First-principles data

α-GaN, complex formed by O replacing N and F at an interstitial site (O(N)–Fᵢ), charge +1, spin 1/2, about C1 symmetry, nucleus: Ga with 4 N at 1.95 to 1.96 Å, 2.7 Å from the atom with the most spin by HSE06 (remark: this charge is never the stable one; the isotropic part lacks core polarization) -> ⁶⁹Ga isotropic hyperfine coupling -25.4 MHz, axial hyperfine coupling constant b of ⁶⁹Ga (with A∥ = a + 2b) 0.68 MHz
monoclinic Ga₂O₃, Mg replacing Ga (Mg(Ga)), charge +1, spin 1, on the Ga site with 6 O at a mean 2.00 Å, about C1 symmetry, nucleus: Ga with 4 O at 1.81 to 1.92 Å, 1.92 Å from the atom with the most spin by r²SCAN on HSE06 geometries (remark: the isotropic part lacks core polarization; in a test radical the isotropic part was over 25% off the all-electron value) -> ⁶⁹Ga isotropic hyperfine coupling -41.6 MHz, axial hyperfine coupling constant b of ⁶⁹Ga (with A∥ = a + 2b) 0.86 MHz